Crystal; Functional; Valence offset (film less substrate) [eV]; Conduction offset (film less substrate) [eV]
Aem2 Bi2TeO5(100) on Fd-3m Ge(100); r²SCAN+rVV10 with HSE06 band edges; -3.26; -0.841
Pmn2₁ Ag₃PS₄ (100)/Fm3̄m MgO (100) heterostructure; r²SCAN+rVV10 with HSE06 band edges; 0.990; -3.41
Im3̄ IrAs₃ (110)/Fm3̄m NaBr (110) heterostructure, fit 2; r²SCAN+rVV10 with HSE06 band edges; 3.92; -0.688
P6₃/mmc LiNbO₂ (0001)/Pnma Ca₂Si (001) heterostructure, fit 2; r²SCAN+rVV10 with HSE06 band edges; -0.927; 0.755